Computed values

## SrPd<sub>2</sub>In<sub>3</sub> (space group C2/m)
r2SCAN meta-GGA results
bare plasma frequency ω<sub>pl</sub>: 4.00 eV
r.m.s. Fermi speed: 6.01 ×10⁵ m/s
ρ·λ: 19.7 ×10⁻¹⁶ Ω m²
ω<sub>p</sub>,min: 2.77 eV
ω<sub>p</sub>,max: 5.19 eV
product of bulk resistivity and mean free path (ρ<sub>0λ</sub>) along the optimal axis: 12.3 ×10⁻¹⁶ Ω m²

## Zr<sub>3</sub>AgO (space group Cmcm)
r2SCAN meta-GGA results
bare plasma frequency ω<sub>pl</sub>: 2.70 eV
r.m.s. Fermi speed: 3.03 ×10⁵ m/s
ρ·λ: 22.4 ×10⁻¹⁶ Ω m²
ω<sub>p</sub>,min: 1.83 eV
ω<sub>p</sub>,max: 3.84 eV
product of bulk resistivity and mean free path (ρ<sub>0λ</sub>) along the optimal axis: 12.1 ×10⁻¹⁶ Ω m²

## YPd<sub>3</sub>Sb<sub>2</sub> (space group C2/m)
r2SCAN meta-GGA results
bare plasma frequency ω<sub>pl</sub>: 2.59 eV
r.m.s. Fermi speed: 3.92 ×10⁵ m/s
ρ·λ: 30.8 ×10⁻¹⁶ Ω m²
ω<sub>p</sub>,min: 1.80 eV
ω<sub>p</sub>,max: 3.42 eV
product of bulk resistivity and mean free path (ρ<sub>0λ</sub>) along the optimal axis: 19.6 ×10⁻¹⁶ Ω m²

## MoSb (space group P4/nmm)
r²SCAN+rVV10 results
bare plasma frequency ω<sub>pl</sub>: 4.46 eV
r.m.s. Fermi speed: 5.76 ×10⁵ m/s
ρ·λ: 15.1 ×10⁻¹⁶ Ω m²
ω<sub>p</sub>,min: 1.41 eV
ω<sub>p</sub>,max: 5.37 eV
product of bulk resistivity and mean free path (ρ<sub>0λ</sub>) along the optimal axis: 10.5 ×10⁻¹⁶ Ω m²